Computed values

Task: estimate the ωB97X-D3(BJ) result for the homogeneous gas reaction in which MoBr4 and SiH2Cl2 swap ligands to yield MoBr3Cl and SiH2BrCl.
Answer: entropy of activation at 298 K and 1 bar relative to the separated reactants on the triplet path -167.7 J/(mol K) and ΔE_ZPE (triplet TS minus separated reactants) 2.9 kJ/mol

Task: estimate the rev-vdW-DF2 result for CoCp(CO) adsorbed on Al/Co-terminated CoAl(110) (remark: this method missed its lab check).
Answer: reaction energy to form it from solid cobalt and gaseous CH4, H2O and H2 5.65 eV

Task: estimate the HSE06+rVV10 on r²SCAN+rVV10 geometries result for one Y atom on suspended single-layer 1H-WS2 with a vacancy cluster of one W plus its six nearest-neighbour S atoms (adsorbed state, 74-atom supercell of the sheet).
Answer: highest occupied level relative to vacuum on the atom side -5.88 eV and LUMO energy relative to the vacuum level on the atom's side -4.99 eV

Q: What does CCSD(T)//ωB97X-D3(BJ) give for the reaction of TiI4 with Si2Cl6 to form Ti(SiCl3)I3 and SiCl3I in the gas phase (remark: not checked against measurements)?
A: The H(products) − H(reactants) at 298 K is 81.1 kJ/mol.

Task: estimate the LAK on r²SCAN geometries result for an O atom (bonded to 1 In and 2 Zn at 1.87 to 2.02 Å) in amorphous 2:2:1 indium-gallium-zinc oxide (quenched, defect-free, sample ID 1) (remark: such values missed their lab check; a learned potential made the glass).
Answer: ¹⁷O C_Q 5.20 MHz

Task: estimate the r²SCAN+rVV10//rev-vdW-DF2 result for SiHCH3 on the Ru/Si-terminated CsCl-type RuSi(110) surface (remark: the same calculation in rev-vdW-DF2 missed its lab check).
Answer: reaction energy to form it from the gases CH4, SiH4 and H2 -0.81 eV

Task: estimate the PBEsol result for polar orthorhombic (Pca21) HfO2 with Fe on 6.25% of the cation sites and compensating vacancies on 1.56% of the O sites (stress-free, one quasi-random Hf30Fe2O63 cell, uniform polarization reversal with oxygen crossing the cation planes, through Pbcm) (remark: the same calculation in r2SCAN+rVV10 missed its lab check; real films switch at far lower fields).
Answer: theoretical intrinsic coercivity from the steepest slope of the polarization-reversal path, forward 16.1 MV/cm and homogeneous-switching coercive field from the path's steepest slope, backward 15.9 MV/cm

Task: estimate the PBEsol result for Cl substituting for Mo at the coincidence interface of tetragonal MoSi2(110) with bcc Ta(110) (one solute atom per 1.06 nm², matched at 3:7 surface cells, rotated by 24.7°, Ta strained by 1.4% and -3.1%) (remark: the same calculation in r2SCAN missed its lab check; an idealized interface, with no sites tried inside the Ta; a lower, rearranged form isn't counted; the conductor would break within itself first).
Answer: effect of solute on work of separation, per solute atom, Rice-Wang (positive = cohesion-enhancing, negative = embrittling), Ta-side fracture surface carrying the solute -4.92 eV

Q: What does PBE0-D3(BJ)/SMD//B3LYP-D4 with no outer waters give for the aqueous conversion of [MnCl2(H2O)4] (octahedral, sextet) to [MnCl2(H2O)3] (trigonal bipyramidal, sextet) (reaction balanced with liquid water) (remark: not checked against measurements)?
A: The standard free energy change ΔG° at 25 °C is -3.5 kJ/mol.

Task: estimate the ωB97M-V/SMD//B3LYP-D4 result for H2O2-mediated oxidation of the silicon model compound Si(SiH3)2(OH)–H at the Si–H bond in aqueous solution (extra explicit H2O: 3, etchant: 1 mol/L, reaction type: multistep oxidation) (remark: this method missed its lab check; probably too high, as this functional overestimates saddles with a long O-O bond).
Answer: gas-phase electronic component of the free-energy barrier at 25 °C 10.9 kJ/mol, ΔΔG‡_solv (continuum model, 25 °C) 64.8 kJ/mol, vibrational zero-point term in the activation Gibbs energy at T = 25 °C 0.4 kJ/mol, thermal enthalpy part of the Gibbs energy barrier at 25 °C -3.2 kJ/mol and contribution of the entropy of activation to ΔG‡ at 25 °C (−TΔS‡) 59.4 kJ/mol

Q: What does r²SCAN on r²SCAN+rVV10 geometries give for a surface Ge atom (bonded to 3 Ge, and to Hf of the adsorbate; 0.2 Å above the adsorbate-free surface's top heavy atom) beside the adsorbed product of the step Ge-H* + Hf(NMe2)4 → Ge-Hf(NMe2)3* + HNMe2 on Ge(100)-(2×1) with the dangling bond of every dimer atom saturated by one H (adsorbed at an areal density of 0.78/nm²) (remark: the product may have lower forms)?
A: The ground-state Bader charge of Ge is -0.33 e and the q_Bader(Ge) with the core hole (hole charge included) is -0.58 e.

Q: What does r²SCAN+rVV10//rev-vdW-DF2 give for the reaction CH3N(C)CH2C(CH2)O* → CH3N(C)CH2C(CH)O* + H* on Ni(111) (remark: not checked against measurements)?
A: The surface reaction energy ΔE, each adsorbate in its own cell is 0.13 eV.

Task: estimate the transition-state theory on rev-vdW-DF2//r²SCAN+rVV10 result for the reaction O-Ti(NMe2)3* + H2O → O-Ti(NMe2)2(OH)* + HNMe2 (co-reactant's ligand exchange; following O-H* + Ti(NMe2)4 → O-Ti(NMe2)3* + HNMe2; the grafted Ti is bonded to two O of the surface) on non-crystalline InGaZnO4 with 6.9 surface OH per nm² (surface supercell of 1.16 nm²) (remark: r2SCAN+rVV10 missed its lab check on barriers; a higher saddle may lie on the way; one patch of a glass that a learned potential made; the products lie above the transition state).
Answer: log k (base 10, s⁻¹) referenced to the adsorbed state, T = 400 °C 7.0

Q: What does ωB97M-V//PBE0-D3(BJ) give for the gas-phase reaction Zn(tBu)Cl → ZnCl + tBu (remark: this method missed its lab check; unsure, as CCSD(T) disagrees)?
A: The bond dissociation enthalpy (BDE) at 298 K is 256.3 kJ/mol, the reaction Gibbs free energy at 298 K and 1 bar is 201 kJ/mol, the reaction Gibbs free energy at 500 K and 1 bar is 163 kJ/mol and the reaction Gibbs free energy at 700 K and 1 bar is 126 kJ/mol.

Task: estimate the ωB97M-V/SMD//B3LYP-D4 result for the transition state in the aqueous cleavage of the Ge-H bond of Ge(GeH3)2(SiH3)-H (a cluster model of SiGe) by HF (3 further explicit waters, etchant at 1 mol/L, direct path with no adduct; at this point: Ge-F forms, Ge-H breaks and H transfer).
Answer: WBI of the Ge–H bond to the leaving group 0.46, charge of the central Ge in Knizia's intrinsic atomic orbital scheme 0.23 e, IAO charge on the leaving H -0.22 e and Wiberg bond index (WBI) for the incipient Ge–F bond 0.25

Task: estimate the transition-state theory on rev-vdW-DF2//r²SCAN+rVV10 result for the reaction [C2H2N3]H* + Hf(NMe2)4 → [C2H2N3]Hf(NMe2)3* + HNMe2 (Hf(NMe2)4 = tetrakis(dimethylamido)hafnium) at a full inhibitor layer of 1,2,4-triazole (bound by triazole → C2H3N3*; 3.8 per nm²), less one molecule per cell, on clean ruthenium (0001) surface (1.57 nm² slab cell, gas phase at 10 Pa) (remark: not checked against measurements; from a constrained structure, not a true saddle; the top may be a constrained point on the way into the layer; with estimated vibrations).
Answer: Arrhenius activation energy of the reaction from the adsorbed state at 250 °C 0.05 eV, base-10 logarithm of the unimolecular rate constant from the adsorbed state in s⁻¹ at 250 °C 8.5, common logarithm of the rate coefficient for the reverse process (per second) at 250 °C 7.3 and log10 of the reaction probability per surface collision at 250 °C -3.9

Task: estimate the r2SCAN result for an O atom (bonded to 2 In and 2 Zn; 3.39 Å from the defect) at interstitial H (charge -1; as H on metal; nearest metals Zn at 1.8 Å, Zn at 1.9 Å, In at 2.1 Å, Zn at 2.9 Å and Zn at 3.0 Å) in amorphous In-Zn mixed oxide with a molar In-to-Zn ratio of 1:3 (remark: such values missed their lab check; a learned potential made the glass; usually not the lowest form at this charge).
Answer: ¹⁷O C_Q 2.20 MHz and ηQ 0.38

Task: estimate the r²SCAN+rVV10 with PBEsol's Born charges and ε∞ result for a perovskite cell of 8 BaTiO3 units with 1 of its titanium atoms replaced by tin (T = 0 K, single domain, constant-strain conditions, stress-free R3m geometry, pseudo-cubic c ≥ b ≥ a) (remark: this method missed its lab check; the cell is polar, so this may be a frozen ferroelectric's response).
Answer: lowest principal static dielectric constant 27.4, second-largest principal static dielectric constant 45.1 and static dielectric constant εs (largest principal component) 45.1

Task: estimate the PBE0-D3(BJ)//ωB97X-D3(BJ) result for the gas-phase dissociative ionization e⁻ + SnF4(CO) → SnF3(CO)⁺ + F + 2 e⁻ (remark: not checked against measurements).
Answer: minimum energy thermochemically required for the reaction at 0 K 13.32 eV

Q: What does r²SCAN ΔSCF on HSE06 geometries give for the mean line of the regular O atoms inside the amorphous In2O3 in a stack of amorphous HfO2 film on amorphous In2O3 (remark: one small model of the interface)?
A: The O 1s core-level binding energy referenced to the a-In2O3 VBM (calibrated against one experimental line) is 528.15 eV.

Q: What does r²SCAN+rVV10 give for Rh_n (n = 2) on a fluorinated α-Al2O3(0001) slab with 15.3 bridging F per nm² (most stable 3D or vertical isomer)?
A: The minimum Rh–Rh distance within the cluster is 2.20 angstrom, the d_min to surface F is 2.75 angstrom, the cluster charge by Bader (QTAIM) partitioning is 0.05 e, the net Hirshfeld spin moment of the cluster is 3.9 μB and the cluster adhesion energy referenced to the unrelaxed gas-phase cluster in its supported shape (positive means bound) is 0.38 eV.

Task: estimate the ωB97M-V//ωB97X-D3(BJ) result for gaseous MnO3Cl (name: chlorotrioxomanganese).
Answer: O 2p character of the excess-electron orbital in the relaxed anion 70 %, Mn 3d character of the excess-electron orbital in the relaxed anion 28 % and RMS radius of the excess-electron orbital in the relaxed anion 1.3 angstrom

Q: What does PBE0-D3(BJ)/SMD//B3LYP-D4 with no outer waters give for the aqueous conversion of [Fe(CH3S)(H2O)5]²⁺ (octahedral, sextet, ligand bound by 1 thiol S) to [Fe(CH3S)(H2O)4]²⁺ (square pyramidal, sextet, ligand bound by 1 thiol S) (balanced by liquid water; ligand, in any protonation state: methanethiolate) (remark: not checked against measurements; a ligand is largely a radical, so the oxidation state is only formal)?
A: The standard free energy change ΔG° at 25 °C is 18.0 kJ/mol.

Q: What does HSE06 + one-dimensional multiphonon theory give for the Y_Al–V_Al center in AlN (M_tot = 2 μ_B at q = +1, M_tot = 3 μ_B at q = 0, metastable state at q = 0) (remark: the same atoms are lower as another defect; a lower electronic state was found; from an extrapolated curve; such values missed their lab check badly, and real capture can be far faster)?
A: The direct multiphonon hole capture cross-section at 300 K, charge state 0 is 2e-24 cm², the direct multiphonon hole capture cross-section at 450 K, charge state 0 is 1.6e-23 cm², the hole capture coefficient Cp at 300 K by direct multiphonon capture, initial charge state 0 is 1.9e-17 cm³/s and the activation energy of the hole capture cross section near 300 K for charge state 0 is 0.11 eV.